{"formula": "NbTiS4", "sg": "P2/m, no. 10", "xc": "r2SCAN+rVV10", "electrons per atom (filled shells, Ti 3d)": 2.7, "band centre from the Fermi level (filled shells, Ti 3d) [eV]": -3.49, "electrons per atom (filled shells, Nb 4d)": 3.9, "electrons per atom (filled shells, S 3p)": 4.5, "band centre from the Fermi level (filled shells, S 3p) [eV]": -3.50}
{"formula": "K2IrCl5·H2O", "sg": "Pnma, no. 62", "xc": "r²SCAN", "cohesive energy with spin-orbit coupling [eV/atom]": 3.39}
{"formula": "Pt2Sb", "sg": "C2/m, no. 12", "xc": "r²SCAN", "states at Fermi level with spin-orbit coupling [per eV per atom]": 0.49}
{"formula": "VCoCuAl", "sg": "F-43m", "xc": "r²SCAN", "interband ε2 (3 eV)": 21, "interband ε2 (5 eV)": 7.4}
{"formula": "NdV2O9I", "sg": "Pbcm, no. 57", "xc": "r²SCAN", "mean Bader charge (Nd) [e]": 2.37, "mean Bader charge (V) [e]": 2.30, "mean Bader charge (I) [e]": 2.75, "mean Bader charge (O) [e]": -1.08}
{"formula": "Y2SrSi3O10", "sg": "P21/m, no. 11", "xc": "r²SCAN", "hole mass (at 19° from c) [m_e]": 3.2, "hole mass (along b) [m_e]": 6.8, "hole mass (at 19° from the normal to the bc plane) [m_e]": 10}
{"formula": "ordered Hf0.5Ti0.5Ta7", "sg": "Cmmm, no. 65", "xc": "r²SCAN", "nearest neighbours (Ta–Ta) [Å]": 2.79, "nearest neighbours (Hf–Ta) [Å]": 2.87, "nearest neighbours (Ti–Ta) [Å]": 2.87}
{"formula": "Li2SnB2O6", "sg": "P-3, no. 147", "xc": "r2SCAN+rVV10", "electron mass (in the ab plane) [m_e]": 0.63, "electron mass (along c) [m_e]": 0.79}